Computed values

At the RPBE on r2SCAN geometries level, Fe solute in Ni2 Si1 [Pnma] (chemical-potential range limited by precipitation of the pure elements or by vacancies forming spontaneously, without other compounds as competing phases) (remark: the same calculation in r2SCAN missed its lab check) shows a Q (V_Ni mechanism, equilibrium, Ni-rich, from the most stable site) of 2.63 eV and a Q (V_Ni mechanism, equilibrium, Si-rich, from the most stable site) of 1.43 eV. According to r2SCAN, Be solute in Al3 Ni2 [P-3m1] (chemical-potential range limited by precipitation of the pure elements or by vacancies forming spontaneously, without other compounds as competing phases) (remark: this method missed its lab check; this route is in doubt) has a Q (V_Ni mechanism, equilibrium, Ni-rich, from the most stable site) of 6.18 eV, a Q (V_Al mechanism, equilibrium, Ni-rich, from the most stable site) of 3.25 eV, a Q (V_Ni mechanism, equilibrium, Al-rich, from the most stable site) of 3.18 eV and a Q (V_Al mechanism, equilibrium, Al-rich, from the most stable site) of 5.57 eV.